Simulation summary

We ran r2SCAN+rVV10 on SiH3(NMe2) adsorbed on bare Ru(10-10) (coverage 1.09 per nm², reacted: split into SiC2H6N (on Ru) and 3 × H (on Ru), 3 Si-H bonds opened) and found that its Bader charge of the adsorbate, summed over its original atoms is -0.32 e and its work function shift upon adsorption is -0.61 eV.

When F₂ on bare tetragonal rutile SnO₂(110) (coverage 0.78 per nm², reacted: split into 2 × F (on Sn), 1 F-F bond opened) is calculated with r2SCAN+rVV10, the Bader charge of the adsorbate, summed over its original atoms is -1.47 e and the vacuum level shift ΔE_vac due to adsorption is 0.32 eV.